formula; symmetry; method; formation enthalpy [eV atom⁻¹]
sodium hafnium oxide Na₆Hf₂O₇; C2/c, monoclinic; r2SCAN+rVV10; -2.54
silver indium tin sulfide AgIn₃₁Sn₁₆S₁₆; P2, monoclinic; r2SCAN+rVV10; -0.27
intermetallic Er₂OsAl₃; P6₃/mmc, hexagonal; DFT (r2SCAN); -0.68
praseodymium aluminum silicide PrAl₂Si₂; P3̄m1, trigonal; DFT (PBEsol); -0.40
intermetallic Co₄Pt; I4/m, tetragonal; DFT (r2SCAN); -0.04
scandium molybdenum boride ScMoB₄; P6/mmm, hexagonal; DFT (r2SCAN); -0.70
intermetallic Sr₂PdAl₃; Cm, monoclinic; DFT (r2SCAN); -0.48
copper gallium aluminum telluride Cu₂GaAlTe₄; C2, monoclinic; r2SCAN+rVV10; -0.36